In2AlF6 [C2/m, No. 12] was studied in mBEEF, where its refractive index n (λ = 193 nm) equals 1.809 and its k at 193 nm equals 0.999.
CoPt2Zn [P4mm, No. 99] (at the lattice parameters of CoNi2Zn) was studied in BLYP, where its net magnetization equals 0.4 μB per atom.